Computed values

## Sn<sub>3</sub>GePb<sub>10</sub> (R3m)
PET-MAD-S 1.6 (machine-learned potential) results
remark: without LO-TO splitting
highest optical phonon frequency at Γ: 173 cm⁻¹

## TaLiSe<sub>3</sub> (R3c)
PBEsol results
V/N: 21.3 Å3/atom

## Cd4HgSe5 (I-4)
HSE06 results
CBM effective mass: 0.09 m_0

## PdPtGe<sub>2</sub> (Pmn2<sub>1</sub>), (001) in-plane biaxial strain of +1.5%
PET-OMat-S (machine-learned potential) results
V/N: 17.0 Å3/atom